crystal & symmetry & method & remark & result \\
\hline
tetragonal Mg$_3$BN$_3$ & P4/mmm & HSE06 & - & calculated electronic band gap 1.30 eV \\
orthorhombic Au$_2$Cu$_6$Pt$_4$Y (101) surface & Immm & r2SCAN & - & surface energy per unit area 1.49 J/m^2 \\
hexagonal Al$_6$Be$_2$Ru$_3$Sc & P6/mmm & r2SCAN & - & atomic volume 13.9 Å³ per atom \\
triclinic Al$_{22}$GaGdGe$_6$O$_{48}$ & P1 & r2SCAN & the magnetic order is undecided & net magnetic moment μ 0.09 Bohr magnetons per atom \\